A sheet of Zr3VTe8 (R-3m) (2 layers) was studied in HISS, where its total magnetic moment per atom equals 0.15 μB per atom.
La₄CoCl₅ (No. 12) was studied in DFT (PBEsol) (remark: without LO-TO splitting), where its maximum zone-center phonon frequency (no LO-TO splitting) equals 214 1/cm.
Within SOGGA, the (010) surface of MgLu₂TiO₆ (No. 14) (5.5 Å film) (remark: doubtful: it includes the strain energy of another functional's geometry) is found to have a specific surface energy of 1.39 J/m².
Within HSE12s, a Cl substitutional on S (Cl_S) (site 4 of 5) in ordered W₀.₇₅Mo₀.₂₅S₁.₂₅Te₀.₇₅ (No. 6) (1 in 10) (remark: doubtful) is found to have a theoretical largest eigenvalue gap in the neighborhood of the Fermi level of 0.374 eV, a net spin magnetisation per cell of 1 Bohr magnetons and a maximum local spin moment of 0.370 Bohr magnetons.
Within DFT (r2SCAN), Al₂GeTe (No. 122) is found to have a m_h* (harmonic average over directions) of 0.233 m0.
Within DFT (r2SCAN), neutral H at an interstitial site (Hᵢ) in Zr₂VS₄Te₂ (No. 8) (27-atom cell) is found to have a density of states within about 0.4 eV of the Fermi energy of 0.269 states/eV per atom, a spin polarization near the Fermi level of 57.51 %, a net spin magnetisation per cell of 4.929 Bohr magnetons and a maximum local spin moment of 1.713 Bohr magnetons.
Within r²SCAN+rVV10, the (110) surface of Sc₃Co₂Pd (No. 123) (8.9 Å film) is found to have a total magnetic moment per atom of 0.15 μB per atom.
Within DFT (PBEsol), TiAl5 (C2/m) is found to have a density of states within about 0.4 eV of the Fermi energy of 0.641 states/eV per atom.
Within GAM, a neutral Ge interstitial in Ge5Si7 (P2) (48-atom cell, Ge-rich) (remark: doubtful: it includes the strain energy of another functional's geometry) is found to have an E_f of 3.69 eV.
Tl₇InTe₄ (No. 156) was studied in DFT (r2SCAN) (remark: doubtful: the gap is so narrow that the bands may be inverted), where its m_h* (harmonic average over directions) equals 0.199 m0.
A Cu substitutional on Ge (Cu_Ge) (site 3 of 3) in triclinic CaGe₂O₅ (1 in 8) was studied in DD-RSH-CAM (remark: doubtful), where its theoretical largest eigenvalue gap in the neighborhood of the Fermi level equals 3.284 eV.
Within PET-OMat-S (machine-learned potential), ordered Hf₀.₂₅Zr₀.₇₅TiGe (No. 38) is found to have a bulk elastic modulus of 123 GPa.
ordered Hf₀.₅Ti₂.₅VN₂ (No. 6) was studied in HISS+SOC, where its density of states within about 0.4 eV of the Fermi energy equals 0.304 states/eV per atom.
The (100) surface of FeCo₄Ni₈ (No. 12) (11.7 Å film) was studied in DFT (r2SCAN), where its theoretical bandgap energy equals 0.00 eV.
Within r²SCAN+SOC, a neutral Ge-site vacancy (V_Ge) in Sc₃ZnAl₃Ge₂ (No. 157) (27-atom cell, from the pure elements) (remark: doubtful: it includes the strain energy of another functional's geometry) is found to have an E_f of 2.43 eV.
The (110) surface of TiRh5Ga4 (P4/mmm) (8.3 Å film) was studied in r²SCAN+D3(BJ)-ATM, where its density of states within about 0.2 eV of the Fermi energy equals 0.448 states/eV per atom.
Within optB88-vdW, Hf₃V₈Mo (No. 8) is found to have a density of states within about 0.4 eV of the Fermi energy of 1.546 states/eV per atom.
A neutral Mo vacancy (site 3 of 3) in WMo3S6Te2 (Pm) (24-atom cell) was studied in revM06, where its theoretical largest eigenvalue gap in the neighborhood of the Fermi level equals 2.395 eV and its theoretical HOMO-LUMO energy gap ΔE_HL equals 2.395 eV.
Within hybrid DFT (HSE06), the (100) surface of MgAg₂TiS₄ (No. 82) (11.3 Å film) is found to have a theoretical bandgap energy of 2.31 eV.
The (100) surface of Co₃Pt₄Ni₂ (No. 12) (7.8 Å film) was studied in DFT (PBEsol), where its total magnetic moment per atom equals 0.98 μB per atom.
Within DFT (r2SCAN), the (100) surface of Na₂AgPO₄ (No. 121) (7.2 Å film) is found to have a mean distance to the closest neighbouring atom of 1.777 Å, a vertical distance between the film's topmost and bottommost nuclei of 6.750 Å and a closest atom–atom distance of 1.527 Å.
Mn₅Co₂ (No. 15) was studied in MACE-MPA-0 (machine-learned potential) (remark: without LO-TO splitting), where its maximum zone-center phonon frequency (no LO-TO splitting) equals 226 1/cm.
Mg₂NbN₃ (No. 15) was studied in DFT (r2SCAN), where its electron effective mass m* equals 0.64 m0.
The (11-20) surface of Ge₄C (No. 166) (3.7 Å film) was studied in PET-MAD-S 1.6 (machine-learned potential), where its specific surface energy equals 0.64 J/m².
Within DFT (PBEsol), the (10-10) surface of CaIr₂RhAl₄ (No. 166) (3.6 Å film) is found to have a specific surface energy of 1.89 J/m².
Within BEEF-vdW, an Al substitutional on In (Al_In) in In₂GaAsSb₂ (No. 119) (1 in 10) is found to have a theoretical HOMO-LUMO energy gap ΔE_HL of 0.000 eV.
The (11-20) surface of CrIr₂Pd (No. 166) (6.7 Å film) was studied in hybrid DFT (HSE06), where its E_vac − E_F equals 4.66 eV.
Within DFT (PBEsol), a neutral Hf-site vacancy (V_Hf) (site 2 of 2) in ordered HfGe₀.₅Si₀.₅O₄ (No. 5) (24-atom cell, from the pure elements) (remark: doubtful: it relaxed to a cell whose proportions differ from the given one's by over 8%) is found to have an E_f of 17.92 eV.
LaPt₄Zn (No. 216) was studied in GAM, where its density of states within about 0.4 eV of the Fermi energy equals 0.443 states/eV per atom.
A neutral Y interstitial (Yᵢ) in Y₂Ni₄CuAs₃ (No. 115) (30-atom cell, from the pure elements) was studied in DFT (r2SCAN), where its E_f equals 3.45 eV.
Within hybrid DFT (HSE06), a Ti substitutional on vanadium (Ti_V) in V₂Ru₃ (No. 139) (1 in 10) is found to have a density of states within about 0.4 eV of the Fermi energy of 0.446 states/eV per atom.
Within r²SCAN+D3(BJ)+SOC, the (001) surface of Sc₅SnBi₄ (No. 87) (8.9 Å film) (remark: doubtful: it includes the strain energy of another functional's geometry) is found to have a specific surface energy of 0.78 J/m².